{"formula": "VMoS2Se2", "sg": "P-6m2, No. 187", "case": "neutral molybdenum-on-sulfur antisite, 24-atom cell, from the pure elements", "xc": "rev-vdW-DF2", "ΔE_f [eV]": 4.6}
{"formula": "Hf3Si3N8", "sg": "R3", "case": "neutral Si vacancy, 28-atom cell, from the pure elements", "xc": "DFT-r2SCAN", "remark": "doubtful: it includes the strain energy of another functional's geometry", "ΔE_f [eV]": 7.9}
{"formula": "Si6Ge3CSn2", "sg": "P1, No. 1", "case": "neutral carbon-on-silicon antisite (site 5 of 6), 36-atom cell, from the pure elements", "xc": "MACE-MPA-0 (machine-learned potential)", "ΔE_f [eV]": 2.1}
{"formula": "Ge5Si7", "sg": "P3m1, No. 156", "case": "neutral germanium-site vacancy (site 4 of 5), 36-atom cell, Si-rich", "xc": "PET-OMat-S (machine-learned potential)", "ΔE_f [eV]": 3.5}
{"formula": "WO3", "sg": "P4/mmm", "case": "neutral W interstitial, under -1% of biaxial strain in the (001) plane, 32-atom cell, W-rich", "xc": "DFT-r2SCAN", "remark": "doubtful: it includes the strain energy of another functional's geometry", "ΔE_f [eV]": 2.8}
{"formula": "KNaSbNbO6", "sg": "F-43m, No. 216", "case": "neutral sodium-on-niobium antisite, 40-atom cell, from the pure elements", "xc": "SCAN", "remark": "doubtful: it includes the strain energy of another functional's geometry", "ΔE_f [eV]": 13.4}
{"formula": "HfTaNb2C4", "sg": "P4mm", "case": "neutral Hf-on-Ta antisite, 32-atom cell, from the pure elements", "xc": "DFT-PBEsol", "ΔE_f [eV]": -0.7}
{"formula": "HgKAs", "sg": "P63/mmc, No. 194", "case": "neutral interstitial hydrogen atom, 24-atom cell, from the pure elements", "xc": "PET-OMat-S+D3(BJ) (machine-learned potential)", "ΔE_f [eV]": 0.3}
{"formula": "GaInAs2", "sg": "R3m, No. 160", "case": "neutral arsenic-on-indium antisite (site 2 of 2), 32-atom cell, from the pure elements", "xc": "revPBE", "remark": "doubtful: it includes the strain energy of another functional's geometry", "ΔE_f [eV]": 1.5}
{"formula": "TiHf3S8", "sg": "P2/m, No. 10", "case": "neutral sulfur-site vacancy (site 2 of 3), 24-atom cell, from the pure elements", "xc": "PET-OMat-S+D3(BJ) (machine-learned potential)", "ΔE_f [eV]": 2.8}
{"formula": "Zr3Hf2N5", "sg": "C2/m, No. 12", "case": "neutral zirconium-site vacancy (site 1 of 2), 30-atom cell, from the pure elements", "xc": "SevenNet-0 (machine-learned potential)", "ΔE_f [eV]": 2.5}
{"formula": "Ba2CuO2Se", "sg": "P4/mmm", "case": "neutral Ba interstitial, 24-atom cell, from the pure elements", "xc": "DFT-PBE", "remark": "doubtful", "ΔE_f [eV]": 1.0}
{"formula": "Al2SbAs", "sg": "P-4m2, No. 115", "case": "neutral antimony-on-arsenic antisite, 32-atom cell, from the pure elements", "xc": "DFT-PBEsol", "ΔE_f [eV]": 0.6}
{"formula": "Li2O", "sg": "Fm-3m", "case": "neutral Li vacancy, 48-atom cell, Li-rich", "xc": "optB88-vdW", "ΔE_f [eV]": 3.6}
{"formula": "Ge2Si5C", "sg": "I-4, No. 82", "case": "neutral interstitial lithium atom, 32-atom cell, from the pure elements", "xc": "DFT-PBEsol", "remark": "doubtful: it includes the strain energy of another functional's geometry", "ΔE_f [eV]": 0.3}
{"formula": "CdPbSSe", "sg": "R3m", "case": "neutral S vacancy, 28-atom cell, from the pure elements", "xc": "SevenNet-0 (machine-learned potential)", "ΔE_f [eV]": 1.2}
{"formula": "4H-Ag", "sg": "P63/mmc", "case": "neutral Ag vacancy (site 1 of 2), 36-atom cell, from the pure elements", "xc": "WC", "remark": "doubtful: it includes the strain energy of another functional's geometry", "ΔE_f [eV]": 1.1}
{"formula": "Ga2TeSe", "sg": "P63mc, No. 186", "case": "neutral selenium-site vacancy, 32-atom cell, from the pure elements", "xc": "rev-vdW-DF2", "ΔE_f [eV]": 2.9}
{"formula": "RbCs2", "sg": "Fmmm, No. 69", "case": "neutral cesium-site vacancy, 27-atom cell, Rb-rich", "xc": "PET-MAD-S 1.6 (machine-learned potential)", "remark": "doubtful: it relaxed to a cell whose proportions differ from the given one's by over 8%", "ΔE_f [eV]": 0.2}
{"formula": "ZnCdMg4O6", "sg": "P-3m1, No. 164", "case": "neutral zinc-on-cadmium antisite, 48-atom cell, from the pure elements", "xc": "DFT-PBE", "remark": "doubtful: it includes the strain energy of another functional's geometry", "ΔE_f [eV]": -0.8}
{"formula": "GeBi2Sb2Te7", "sg": "P3m1, No. 156", "case": "neutral tellurium-on-bismuth antisite (site 2 of 2), 36-atom cell, from the pure elements", "xc": "PET-OMat-S (machine-learned potential)", "remark": "doubtful: it includes the strain energy of another functional's geometry", "ΔE_f [eV]": 1.0}
{"formula": "In3GaAs4", "sg": "P-43m", "case": "neutral As vacancy, 32-atom cell, from the pure elements", "xc": "DFT-PBE", "ΔE_f [eV]": 2.4}
{"formula": "Cd3Ga2O6", "sg": "Cm", "case": "neutral Cu interstitial, 33-atom cell, from the pure elements", "xc": "DFT (LDA)", "ΔE_f [eV]": 0.5}
{"formula": "Zn2SeTe", "sg": "P3m1, No. 156", "case": "neutral selenium-site vacancy (site 1 of 3), 36-atom cell, from the pure elements", "xc": "DFT-PBE", "ΔE_f [eV]": 3.2}
{"formula": "AgAu", "sg": "R-3m, No. 166", "case": "neutral interstitial nitrogen atom, 32-atom cell, Ag-rich", "xc": "DFT-PBE", "remark": "doubtful", "ΔE_f [eV]": 3.9}
{"formula": "CsBe2BO3F2", "sg": "R32", "case": "neutral Be interstitial, 36-atom cell, from the pure elements", "xc": "SevenNet-0 (machine-learned potential)", "ΔE_f [eV]": 2.6}
{"formula": "NiLaSi", "sg": "I41md, No. 109", "case": "neutral silicon-site vacancy, 30-atom cell, from the pure elements", "xc": "DFT-r2SCAN", "remark": "doubtful: it includes the strain energy of another functional's geometry", "ΔE_f [eV]": 2.3}
{"formula": "AlCo2Nb", "sg": "P4/mmm, No. 123", "case": "neutral aluminum-on-niobium antisite, 32-atom cell, from the pure elements", "xc": "DFT-PBE", "ΔE_f [eV]": -0.3}
{"formula": "BC2N", "sg": "Pmm2, No. 25", "case": "neutral boron-on-carbon antisite (next to 2 C and 2 N), 32-atom cell, from the pure elements", "xc": "DFT (LDA)", "remark": "doubtful: it includes the strain energy of another functional's geometry", "ΔE_f [eV]": -1.2}
{"formula": "nickel hydride (NiH)", "sg": "Fm-3m, No. 225", "case": "neutral interstitial boron atom, 32-atom cell, H-rich", "xc": "DFT-PBEsol", "ΔE_f [eV]": 1.1}
{"formula": "CaKCO3F", "sg": "P-6m2, No. 187", "case": "neutral potassium-site vacancy, 28-atom cell, from the pure elements", "xc": "DFT-PBEsol", "remark": "doubtful: it includes the strain energy of another functional's geometry", "ΔE_f [eV]": 4.5}
{"formula": "alpha-cristobalite silica", "case": "neutral interstitial hydrogen atom, 24-atom cell, Si-rich", "xc": "SevenNet-l3i5 (machine-learned potential)", "ΔE_f [eV]": 2.5}